| Compound | Space group | Case | Functional | Remark | Result |
|---|---|---|---|---|---|
| perovskite CaTiO3 with 1 Sc for Ti and 1 Nb for Ti in 8 formula units | - | lowest arrangement found, stress-free, space group P1 | r²SCAN+rVV10 | not checked against measurements | O character of the VBM 0.95; fraction of Ti character at the bottom of the conduction band 0.77; fraction of Nb character at the bottom of the conduction band 0.18 |
| aqueous Si-N scission with the HF/H3O⁺ pair as the etchant (Si(OH)3-NHBH2 cluster for SiBN) | - | with 3 extra water molecules treated explicitly, 1 mol L⁻¹ preassembled etchant, via an associative pathway | LC-ωPBE-D3(BJ)/SMD//B3LYP-D4 | this method missed its lab check; the change with temperature is unreliable; ωB97M-V's Si-N barriers are far below those from measured etch rates | log10 of the reaction rate per bond in 1/s from the Eyring equation at 80 °C with the preassociated etchant complex at 1 M 1.4 |
| bis(N,N'-diisopropylacetamidinato)iron adsorbed on bare Cu(111) | - | not dissociated, surface concentration 0.67E14 cm-2 | rev-vdW-DF2 | the same calculation in r2SCAN+rVV10 missed its lab check; partly dissociated, with a bond stretched by over 18% | adsorbate binding energy E_b (more negative = stronger binding) -1.51 eV |
| Al5W intermetallic | P6_322, hexagonal | Al_W | RPBE + dilute-defect thermodynamics with r²SCAN vibrations | not checked against measurements | log10 of the equilibrium defect site fraction (per lattice site) at 400 °C, on-stoichiometry -9.5; lg c_d at thermal equilibrium, 400 °C, +0.2 at.% Al off stoichiometry, c_d per lattice site -2.7; lg c_d at thermal equilibrium, 400 °C, +0.2 at.% W off stoichiometry, c_d per lattice site -18.0 |
| silicon adatom on the C40 TaSi2(11-20) face terminated by both silicon and tantalum | - | most stable bulk-truncated termination | r²SCAN | not checked against measurements; this ideal face wouldn't be stable in equilibrium | Vineyard attempt frequency across [001] 140 THz; magnitude of the imaginary frequency at the saddle point, across [001] 3.8 THz |
| amorphous mixed oxide of indium, gallium and zinc in the atomic proportions 1:3:6 | - | Ga atom (with a share of the trapped electrons; neighbours O at 1.90, 1.92 and 1.92 Å; nearest metal Zn at 2.45 Å; 1.6 Å from the defect) at an O vacancy (charge 0; the missing O was bonded to 1 Ga and 2 Zn; nearest metals Zn at 1.6 Å, Ga at 1.6 Å, Zn at 2.2 Å, Zn at 2.6 Å and Ga at 3.3 Å) | LAK ΔSCF on r²SCAN geometries | not checked against measurements; a learned potential made the glass | Ga 2p BE shift vs. mean Ga BE of the defect-free film -0.45 eV |
| gaseous CS2 | - | name: carbon disulfide | ωB97X-D3(BJ) | - | harmonic vibrational frequency of mode 1 of 4 (ascending order) 420 cm^-1; harmonic vibrational frequency of mode 2 of 4 (ascending order) 421 cm^-1; harmonic vibrational frequency of mode 3 of 4 (ascending order) 703 cm^-1; harmonic vibrational frequency of mode 4 of 4 (ascending order) 1597 cm^-1 |
| MoF6 adsorbed on the clean β-Ga2O3(010) surface | - | not dissociated, surface concentration 0.73E14 cm-2 | ωB97M-V//r²SCAN+rVV10 | not checked against measurements; partly dissociated, with a bond stretched by over 18%; the surface is metastable, as it has a lower form; at best metastable, as a reacted form is lower in r2SCAN+rVV10; a bond of the surface opens | adsorbate binding energy E_b (more negative = stronger binding) -3.14 eV |
| a-InGaZnO4 (cooling rate 270 K/ps) | - | In atom (bonded to 5 O; 2.75 Å from the defect) at an O vacancy holding one H (charge +1; as H on metal; the missing O was bonded to 2 In and 2 Ga; nearest metals Ga at 1.9 Å, In at 2.2 Å, Ga at 2.6 Å, In at 2.8 Å and In at 3.5 Å) | r²SCAN | not checked against measurements; a learned potential made the glass; without the cell's charged background, about 0.2 eV higher per unit of positive charge; with the core hole its sign may differ | In 1s binding energy shift in the initial-state approximation, relative to the In mean in the pristine film 0.37 eV; initial-state In 1s core-level shift (CLS) from the same atom's binding energy in the pristine structure 0.19 eV |
| the reaction CH3CH* → CH3C* + H* on Si-terminated tetragonal WSi2(112) | - | - | harmonic transition-state theory on r²SCAN+rVV10//rev-vdW-DF2 | the same calculation in rev-vdW-DF2 missed its lab check on barriers | common logarithm of the rate constant of the back reaction in s⁻¹ per site, at 300 °C and unit coverages 2.6 |
| T-phase (P4mm) PbTiO3 (001) layer between two grounded Pt (001) contacts | - | 16 cation planes thick, ending in TiO2 below and PbO above, fcc Pt strained to fit the film, abrupt single-domain model, polarized away from the top interface | LDA on r²SCAN+rVV10 geometries | the same calculation in HSE06 missed its lab check; a band edge is near the Fermi level in r2SCAN+rVV10, so carriers may spill into the film | electron Schottky barrier height with polarization pointing away from the interface 0.94 eV; electron SBH at the interface on the head side of the polarization vector -0.09 eV; hole SBH at the interface on the tail side of the polarization vector 0.65 eV; φ_Bp at the interface where P points from the film into the electrode 1.68 eV |
| gaseous RhBr3⁺ | - | quartet, cation of: rhodium tribromide | ωB97M-V//ωB97X-D3(BJ) | a ground state's spin is unsure; the ion may have a lower form | doublet–quartet electronic energy gap (E_D − E_Q) -0.06 eV |
| initially bare bixbyite Y2O3(111), after replacing 6.2 O per nm² by 2 Cl each | - | 1.94 nm² cell | r²SCAN+rVV10 | a rebuilt layer, which a real surface needn't reach | mean Bader charge on the unmodified surface, lifted Y bonded to 6 added Cl 2.19 e; mean q_Bader(Y) after modification, lifted surface Y bonded to 6 added Cl atoms 2.17 e |
| gas-phase fragmentation of the CF3Br⁻ anion to CF2Br⁻ and atomic fluorine | - | - | ωB97M-V//ωB97X-D3(BJ) | not checked against measurements | energy change on dissociation at 0 K 3.71 eV |
| the aqueous cleavage of the Si-O bond of Si(OH)2-O in the ring Si(OH)2O(Si(OH)2O)3 (a cluster model of SiO2) by water (helped by H3PO4) | - | 3 further explicit waters, etchant at 1 mol/L, associative path | r²SCAN-D4/SMD//B3LYP-D4 | this method missed its lab check | Gibbs free energy of the reactant complex relative to the separated reactants at 25 °C -31.3 kJ mol⁻¹; free energy of the Si–O bond-forming transition state TS1 relative to the isolated reactants at 25 °C 46.1 kJ mol⁻¹; ΔG(INT) vs. separated reactants (adduct, 25 °C) 19.8 kJ mol⁻¹; G(TS2) − ΣG(isolated reactants) for Si–O bond breaking with 3 H transfers at 25 °C 45.2 kJ mol⁻¹; product-complex free energy at 25 °C, referenced to the free reactants 8.7 kJ mol⁻¹ |
| clean (110) facet of W | - | reaction [C2H5S]* + HfCl4 → Cl* + [C2H5S]HfCl3* at a full inhibitor layer of ethanethiol (bound by EtSH → C2H5S* + ½ H2; 6.1 per nm²), less one molecule per cell,, 1.48 nm² supercell | r²SCAN+rVV10 | not checked against measurements; the top may be a constrained point on the way into the layer | ΔE‡ relative to the separated reactants -0.14 eV |